Calculated properties

corundum (alumina), (Zn(Al)–F(O)) defect complex, charge -1, spin 1/2, about C1 symmetry, nucleus: O with 4 Al at 1.85 to 2.02 Å, 3.1 Å from the atom with the most spin by DD-PBE0 on HSE06 geometries (remark: this charge is never the stable one) → isotropic ¹⁷O hyperfine coupling a -114 MHz, axial ¹⁷O hyperfine coupling b (A∥ = a + 2b) -6.84 MHz, quadrupole coupling eQVzz/h of ¹⁷O 2.55 MHz, net spin on the atom (in its Voronoi cell) 0.074 electrons
hexagonal La2O3 in P-3m1, Si on La's site next to Sr on La's site, charge +1, spin 1/2, about C1 symmetry, nucleus: O with 4 La at 2.37 to 2.45 Å, 2.88 Å from the atom with the most spin by HSE (remark: a lower, rearranged state exists) → isotropic ¹⁷O hyperfine coupling a -4.50 MHz, axial ¹⁷O hyperfine coupling b (A∥ = a + 2b) -5.85 MHz, quadrupole coupling eQVzz/h of ¹⁷O -0.81 MHz, field-gradient asymmetry η 0.12, net spin on the atom (in its Voronoi cell) 0.032 electrons, net s spin on the atom (in its PAW sphere) 0.001 electrons
monoclinic HfO2 in P21/c, Ba on Hf's site next to W on Hf's site, charge -2, spin 1, about C1 symmetry, nucleus: O with 2 Hf at 2.05 to 2.07 Å and 1 W at 2.08 Å, 2.08 Å from the atom with the most spin by HSE → isotropic ¹⁷O hyperfine coupling a 2.78 MHz, axial ¹⁷O hyperfine coupling b (A∥ = a + 2b) 2.24 MHz, quadrupole coupling eQVzz/h of ¹⁷O -3.19 MHz, field-gradient asymmetry η 0.56, net spin on the atom (in its Voronoi cell) 0.070 electrons, net s spin on the atom (in its PAW sphere) -0.001 electrons
zircon-type hafnium silicate, (Ti(Hf)–Al(Si)) defect complex, charge +1, spin 1, about C1 symmetry, nucleus: O with 1 Si at 1.65 Å, 1 Hf at 2.18 Å and 1 Ti at 2.29 Å, 4.03 Å from the atom with the most spin by HSE → isotropic ¹⁷O hyperfine coupling a -33.3 MHz, axial ¹⁷O hyperfine coupling b (A∥ = a + 2b) -26.7 MHz, net spin on the atom (in its Voronoi cell) 0.323 electrons, net s spin on the atom (in its PAW sphere) 0.010 electrons, net p spin on the atom (in its PAW sphere) 0.279 electrons
sinoite (disilicon dinitride oxide), (N(O)–C(N)) defect complex, charge +1, spin 1/2, about C1 symmetry, nucleus: O with 2 Si at 1.61 to 1.62 Å, 4.95 Å from the atom with the most spin by DD-PBE0 on HSE06 geometries → isotropic ¹⁷O hyperfine coupling a -1.01 MHz, axial ¹⁷O hyperfine coupling b (A∥ = a + 2b) -0.18 MHz, quadrupole coupling eQVzz/h of ¹⁷O -5.34 MHz, net spin on the atom (in its Voronoi cell) 0.001 electrons
baddeleyite (zirconia), (H(i)–Mg(Zr)) defect complex, charge 0, spin 1/2, about C1 symmetry, nucleus: O with 3 Zr at 2.08 to 2.17 Å and 1 O at 2.35 Å, 2.35 Å from the atom with the most spin by HSE (remark: this charge is never the stable one) → isotropic ¹⁷O hyperfine coupling a -40.3 MHz, axial ¹⁷O hyperfine coupling b (A∥ = a + 2b) -36.7 MHz, quadrupole coupling eQVzz/h of ¹⁷O -3.19 MHz, field-gradient asymmetry η 0.33, net spin on the atom (in its Voronoi cell) 0.221 electrons, net s spin on the atom (in its PAW sphere) 0.006 electrons
HfZrO4 (HZO) in Pc, No. 7, Co(Hf), polar orthorhombic phase, Hf and Zr in alternate (001) planes, charge -2, spin 3/2, about C1 symmetry, nucleus: O with 2 Zr at 2.11 to 2.21 Å, 1 Co at 2.14 Å and 1 Hf at 2.19 Å, 2.14 Å from the atom with the most spin by PBEsol on HSE06 geometries → isotropic ¹⁷O hyperfine coupling a -11.6 MHz, axial ¹⁷O hyperfine coupling b (A∥ = a + 2b) -2.78 MHz, quadrupole coupling eQVzz/h of ¹⁷O -0.74 MHz, net spin on the atom (in its Voronoi cell) 0.046 electrons
monoclinic gallium oxide, (Mg(Ga)–Ge(Ga)) defect complex, charge +1, spin 1/2, on the Ga site with 4 O at a mean 1.84 Å and the Ga site with 6 O at a mean 2.00 Å, about C1 symmetry, nucleus: O with 2 Ga at 1.90 Å and 1 Mg at 2.10 Å, with the most spin by DD-PBE0 on HSE06 geometries → isotropic ¹⁷O hyperfine coupling a -76.7 MHz, axial ¹⁷O hyperfine coupling b (A∥ = a + 2b) -93.3 MHz, quadrupole coupling eQVzz/h of ¹⁷O -7.35 MHz, net spin on the atom (in its Voronoi cell) 0.586 electrons
quartz (silica) in P3_221, No. 154, (Sn(Si)–Hf(Si)) defect complex, charge -1, spin 1/2, about C1 symmetry, nucleus: O with 1 Si at 1.59 Å and 1 Sn at 1.99 Å, 1.99 Å from the atom with the most spin by r2SCAN on HSE06 geometries (remark: a lower, rearranged state exists; in a test radical the isotropic part was over 25% off the all-electron value) → isotropic ¹⁷O hyperfine coupling a -51.8 MHz, axial ¹⁷O hyperfine coupling b (A∥ = a + 2b) -9.61 MHz
cubic yttrium oxide in Ia-3, No. 206, (N(O)–Ge(Y)) defect complex, charge -1, spin 1/2, on the Y site with 6 O at a mean 2.28 Å, about C1 symmetry, nucleus: O with 1 Ge at 1.91 Å and 3 Y at 2.32 to 2.40 Å, 1.91 Å from the atom with the most spin by PBEsol on HSE06 geometries (remark: this charge is never the stable one) → isotropic ¹⁷O hyperfine coupling a -56.7 MHz, axial ¹⁷O hyperfine coupling b (A∥ = a + 2b) -11.8 MHz, quadrupole coupling eQVzz/h of ¹⁷O -3.94 MHz, net spin on the atom (in its Voronoi cell) 0.080 electrons
bixbyite indium oxide in Ia-3, No. 206, (Sn(In)–C(O)) defect complex, charge 0, spin 1/2, on the In site with 6 O at a mean 2.18 Å, about C1 symmetry, nucleus: O with 4 In at 2.12 to 2.32 Å, 2.98 Å from the atom with the most spin by PBEsol on HSE06 geometries → isotropic ¹⁷O hyperfine coupling a -16.7 MHz, axial ¹⁷O hyperfine coupling b (A∥ = a + 2b) -9.42 MHz, quadrupole coupling eQVzz/h of ¹⁷O 3.09 MHz, net spin on the atom (in its Voronoi cell) 0.056 electrons
tetragonal strontium titanate in I4/mcm, No. 140, Cr(Ti), charge 0, spin 1, about C1 symmetry, nucleus: O with 1 Ti at 1.92 Å, 1 Cr at 1.96 Å and 2 Sr at 2.68 to 2.69 Å, 1.96 Å from the atom with the most spin by r2SCAN on HSE06 geometries (remark: some of the distortion may be the host's own; in a test radical the isotropic part was over 25% off the all-electron value) → isotropic ¹⁷O hyperfine coupling a -1.03 MHz, axial ¹⁷O hyperfine coupling b (A∥ = a + 2b) 1.42 MHz